- amorphous InGaZnO4 (cooled at 270 K/ps), O atom (bonded to 1 In, 2 Ga and 1 Zn at 1.90 to 2.47 Å), defect-free, quenched sample 1: DFT-r2SCAN (remark: such values missed their lab check; a learned potential made the glass) ¹⁷O NMR quadrupolar coupling parameter C_Q 2.63 MHz, electric field gradient asymmetry parameter 0.45